Simulation summary

At the r2SCAN level, InAl₂N₃ (space group P6₃mc, no. 186) shows an electronic permittivity by r2SCAN of 5.12.
At the r2SCAN level, Hg₂GeSe₄ (space group I-4, no. 82) shows an electronic permittivity by r2SCAN of 9.42.
According to r2SCAN, Si₂BP (space group I-42d, no. 122) has an electronic permittivity by r2SCAN of 10.32.
According to r2SCAN, CdGeTeO₆ (space group P312, no. 149) has an electronic permittivity by r2SCAN of 3.76.
At the r2SCAN level, cadmium(II) telluride (CdTe) shows an electronic permittivity by r2SCAN of 7.52. Experiment gives CdTe (F-43m) an electronic permittivity of 7.1 (zincblende, 300 K).
According to r2SCAN, delafossite CuScO2 (space group R-3m) has an electronic permittivity by r2SCAN of 5.51.
According to r2SCAN, Tl3VSe4 (space group I-43m) has an electronic permittivity by r2SCAN of 8.59.
According to r2SCAN, Rb2Ca2Be3F12 (space group P213) has an electronic permittivity by r2SCAN of 1.90.
At the r2SCAN level, Y₂HfO₅ (space group Pnma, no. 62) shows an electronic permittivity by r2SCAN of 4.56.
At the r2SCAN level, LiScO2 (space group I41/amd) shows an electronic permittivity by r2SCAN of 3.94.
According to r2SCAN, Li₂Tl₂GeTe₄ (space group C222, no. 21) has an electronic permittivity by r2SCAN of 8.17.
According to r2SCAN, ordered Sr₀.₅Ca₀.₅P (space group P-62m, no. 189) has an electronic permittivity by r2SCAN of 7.09.
At the r2SCAN level, MgGa₂GeN₄ (space group I-42m, no. 121) shows an electronic permittivity by r2SCAN of 5.11.
At the r2SCAN level, PtSi₃P₂ (space group P1, no. 1) shows an electronic permittivity by r2SCAN of 16.28.
According to r2SCAN, titanium(IV) sulfide (TiS₂) (space group P-3m1, no. 164) has an electronic permittivity by r2SCAN of 14.88. As measured, it has an electronic permittivity of 13.7 (in the basal plane, infrared reflectivity).
At the r2SCAN level, chalcopyrite BeSnAs₂ shows an electronic permittivity by r2SCAN of 11.46.
According to r2SCAN, CdSe₂O₅ (space group C2/c, no. 15) has an electronic permittivity by r2SCAN of 3.55.
At the r2SCAN level, ordered Sb₂Se₁.₅S₁.₅ (space group P2₁/m, no. 11) shows an electronic permittivity by r2SCAN of 12.35.
At the r2SCAN level, La₂ZnO₄ (space group Cmce, no. 64) shows an electronic permittivity by r2SCAN of 4.72.